When Ga4TeSe3 (P3m1) is calculated with PET-OMat-S+D3(BJ) (machine-learned potential), the C44 is 9.05 GPa.
We ran PET-OMat-S (machine-learned potential) on HfZrSe4 (I-4m2) and found that its C44 is 16.95 GPa.
We ran Stillinger-Weber (force field) on Zn2HgSeTe2 (P3m1) and found that its C44 is 19.32 GPa, its Poisson's ratio (Hill) is 0.340, its polycrystalline longitudinal elastic wave velocity vl is 3.485 km s⁻¹, its speed of sound (shear waves, polycrystal) is 1.715 km s⁻¹ and its Debye characteristic temperature from elastic data is 188.9 K.
We ran MACE-MPA-0 (machine-learned potential) on Sc3AlN4 (P3m1) (on the lattice of In3AlN4) and found that its C44 is 45.67 GPa, its Poisson's ratio (Hill) is 0.281, its polycrystalline longitudinal elastic wave velocity vl is 7.134 km s⁻¹, its speed of sound (shear waves, polycrystal) is 3.935 km s⁻¹ and its Debye characteristic temperature from elastic data is 532.5 K.
We ran LDA on Ca6SnGeO2 (P4/mmm) (remark: doubtful) and found that its C44 is 54.78 GPa, its Poisson's ratio (Hill) is 0.190, its polycrystalline longitudinal elastic wave velocity vl is 5.950 km s⁻¹, its speed of sound (shear waves, polycrystal) is 3.679 km s⁻¹ and its Debye characteristic temperature from elastic data is 440.8 K.
When Hf4TiC2N3 (R3m) is calculated with PET-MAD-S 1.6 (machine-learned potential), the C44 is 180.9 GPa, the Poisson's ratio (Hill) is 0.213, the polycrystalline longitudinal elastic wave velocity vl is 6.066 km s⁻¹, the speed of sound (shear waves, polycrystal) is 3.665 km s⁻¹ and the Debye characteristic temperature from elastic data is 532.9 K.
We ran PET-OMat-S (machine-learned potential) on HfSi3C4 (P3m1) and found that its C44 is 13.45 GPa and its Poisson's ratio (Hill) is 0.346.
We ran GFN1-xTB (tight binding) on BP (R-3m) and found that its C44 is 114.3 GPa.